When the (101) surface of Ru2IrSi3 (P4/mmm) (11.2 Å film) is calculated with PBEsol, the work function φ is 4.9 eV.